Calculated properties

compound, space group, case, functional, result, lab value
In4SrBa, "Imm2, No. 44", -, DFT (r2SCAN), magnetization M 0.0 μB per atom, -
(22-43) Zr3O surface, "R-3m, No. 166", -, DFT-PBEsol, work function 3.1 eV, -
InPt4Y, "Cmc21, No. 36", -, DFT (r2SCAN), ΔEf -0.8 eV per atom, -
InCu5Te4, "P1, No. 1", -, r²SCAN+rVV10, ΔEf -0.1 eV per atom, -
MoMn4C2, Cmcm, -, DFT (r2SCAN), maximum local magnetic moment 3.98 Bohr magnetons; magnetic polarization J 0.00 T; unsigned degree of spin polarisation at EF 0.00 %; FM stabilisation energy against the most favourable competing order -125 meV per magnetic atom, -
niccolite (nickel arsenide), -, -, r²SCAN+rVV10, theoretical density 7.95 g/cm^3; E_coh 4.30 eV per atom; electronic density of states at the Fermi level N(EF) 0.456 per eV per atom, density = 7.79 g/cm³ (nickeline)
TiBe3MgB3P3O18, "P-6c2, No. 188", -, hybrid DFT (HSE06), calculated lowest direct bandgap 4.48 eV; theoretical density 2.81 g/cm^3; energy above the convex hull of competing phases 49 meV/atom, -
Cu2CSe3, "C2, No. 5", -, r²SCAN+rVV10, ΔEf 0.0 eV per atom, -
CuAgCaCl4, "P4122, No. 91", -, DFT (r2SCAN), calculated electronic band gap 1.9 eV, -
SrYMgZr2N5, R3m, -, "a learned potential, quasi-harmonic to first order, on a structure that the potential relaxed and DFT didn't", average linear thermal expansion coefficient at room temperature (machine-learning potential) 9.2 10⁻⁶/K; mean linear thermal expansion coefficient from 300 to 1000 K predicted by a machine-learning potential 10.4 10⁻⁶/K; average Grüneisen parameter at room temperature from a machine-learning potential 1.86; MLIP-predicted isochoric thermal pressure coefficient at room temperature 4.63 MPa/K; a-axis CTE at room temperature (MLIP) 9.0 10⁻⁶/K; b-axis CTE at room temperature (ML potential) 9.0 10⁻⁶/K, -
BeIr5Sc2B2, "P4/mbm, No. 127", -, DFT (r2SCAN), theoretical density 14.16 g/cm^3; energy above the convex hull of competing phases -51 meV/atom; E_coh 6.87 eV per atom; electronic density of states at the Fermi level N(EF) 0.29 per eV per atom, -
FeMgCa2Si4O12, "C2, No. 5", -, r²SCAN+U, theoretical density 3.46 g/cm^3; energy above the convex hull of competing phases 1 meV/atom, -
Ti4C, R-3m, no spin, DFT (r2SCAN), ΔEf -0.4 eV per atom, -
Ti2Zr2N3, "C2/m, No. 12", -, DFT (r2SCAN), ΔEf -1.8 eV per atom, -
Fe4BiBa2KO10, "P63mc, No. 186", -, DFT (r2SCAN), volume 16 Å³/atom, -
Al2GaCo2Mn2SrAs, "P4mm, No. 99", -, DFT (r2SCAN), current spin polarization along the optimal direction 28 %; largest altermagnetic splitting between spin-up and spin-down bands 0.68 eV; average altermagnetic spin splitting 0.138 eV; energy gain of the most stable altermagnetic configuration over the lowest non-altermagnetic one 0.8 meV per magnetic atom, -
Al4LaSi3, "P-3, No. 147", -, DFT-PBEsol, magnetization M 0.0 μB per atom, -
Mg3Zn2O5, Cmc21, -, DFT (r2SCAN), theoretical density 3.99 g/cm^3; energy above the convex hull of competing phases 64 meV/atom; E_coh 4.60 eV per atom, -
OsIr2O6, "P42/mnm, No. 136", "plane: (0 0 1), along: 1 0 0", DFT-PBEsol, theoretical shear strength 37.1 GPa; shear strain corresponding to the ideal shear strength 35 %, -
BaSO4 (barium sulfate), "Cmcm, No. 63", -, hybrid DFT (HSE06), calculated electronic band gap 6.8 eV, -
Sc3N, "C2/m, No. 12", -, DFT (r2SCAN), volume 18 Å³/atom, -
Sc2Zr3O4N2I4, P-3m1, -, r²SCAN+rVV10, bulk modulus B 54 GPa, -
antiperovskite Ca3BiN, Pm-3m, -, DFT (r2SCAN), theoretical density 4.88 g/cm^3; energy above the convex hull of competing phases -126 meV/atom, -
Cr6C, "C2/m, No. 12", -, DFT (r2SCAN), magnetization M 0.0 μB per atom, -
Ni2OH2, "P1, No. 1", -, r²SCAN+rVV10, ΔEf -0.6 eV per atom, -
CaFeIn, Pnma, -, DFT (r2SCAN), maximum local magnetic moment 2.97 Bohr magnetons; magnetic polarization J 0.00 T; unsigned degree of spin polarisation at EF 0.00 %; FM stabilisation energy against the most favourable competing order -30 meV per magnetic atom, -
SrCaSc2O5, P21/m, -, DFT (r2SCAN), theoretical density 4.29 g/cm^3; energy above the convex hull of competing phases 26 meV/atom; E_coh 6.43 eV per atom, -
Mn5Si3C, P63/mcm, -, DFT (r2SCAN), volume 11 Å³/atom, -
Pd3RuP5, "Pc, No. 7", -, r²SCAN+rVV10, theoretical density 6.81 g/cm^3; energy above the convex hull of competing phases 71 meV/atom; electronic density of states at the Fermi level N(EF) 0.23 per eV per atom, -
Mn4CdSe5, "Cmcm, No. 63", -, hybrid DFT (HSE06), calculated electronic band gap 2.0 eV, -
AgCuNi2Fe2O10B2, "Pbam, No. 55", -, r²SCAN+U, magnetization M 0.3 μB per atom, -
CaBiPO4Cl2, "C2, No. 5", -, r²SCAN+rVV10, calculated lowest direct bandgap 3.54 eV, -